With r2SCAN meta-GGA, we obtain for SnBa2SiGe2 (Pc) a volume of 29.4 Å³ per atom.

With PET-OMat-S (machine-learned potential), we obtain for Ti6Ta2Mo intermetallic (P-3) a volume of 17.2 Å³ per atom.

Calculations on GeSbTe3 (R3m) with DFT-LDA yield a volume of 28.2 Å³ per atom.

Calculations on PtAgCu2 intermetallic (R-3m) with r2SCAN meta-GGA yield a volume of 14.0 Å³ per atom.